Within DFT-r2SCAN, K3AlO3 (C2/m) is found to have an a-axis length of 6.973 Å, a b lattice parameter of 10.97 Å and a c-axis length of 6.441 Å.

Ti substituting for Nb (site 1 of 3) in Nb5WC2N4 (Imm2) (1 in 10) was studied in DFT-r2SCAN, where its a-axis length equals 2.958 Å, its b lattice parameter equals 17.09 Å, its c-axis length equals 5.125 Å, its average of the 6 shortest interatomic distances from the doping site equals 2.221 Å and its relative change in mean atomic volume equals -0.788 %.

Ir2Rh3Ni2 (P-1) was studied in DFT-r2SCAN, where its a-axis length equals 3.713 Å, its b lattice parameter equals 4.579 Å, its c-axis length equals 5.926 Å, its crystal density equals 14.76 g/cc, its mean nearest-neighbor separation equals 2.619 Å and its average distance from Ni to its 12 nearest neighbors equals 2.641 Å.

N substituting for O (next to 3 Cr and 1 Fe) in MgFeCr3AlO8 (R3m) (1 in 16) was studied in DFT-r2SCAN (remark: not the ground state), where its a-axis length equals 5.888 Å, its c-axis length equals 14.27 Å, its average of the 4 shortest interatomic distances from the doping site equals 1.957 Å and its relative change in mean atomic volume equals -0.094 %.